Simulation summary

At the PBEsol level, substitutional Ge on the Cu site at the 1/2⟨110⟩ 60° dislocation in Cu (Fm-3m) (Burgers vector 1/2⟨110⟩, line along ⟨110⟩, glide plane (111), one defect per 7.6 Å of line) shows a d_NN(Ge) at the dislocation core of 2.46 Å, a Loewdin partial charge of the germanium atom at the dislocation core of -1.16 e, a separation between the most favourable binding site and the centre of the dislocation core of 3.9 Å and an excess Voronoi volume of the lowest-energy site, evaluated in the undecorated dislocation core of 3.9 %.